- dialuminum triselenide (I41md), neutral Se-site vacancy (V(Se)) (2-fold site), aluminum-rich, 30 atoms/cell: revTPSS (remark: doubtful: it includes the strain energy of another functional's geometry) ΔE_f 1.76 eV
- chalcopyrite AgAlSe2 (I-42d), Ta substituting for Ag, 1 in 10: r2SCAN meta-GGA total spin moment per cell 3.926 μ_B, maximum site-projected spin moment 1.950 μ_B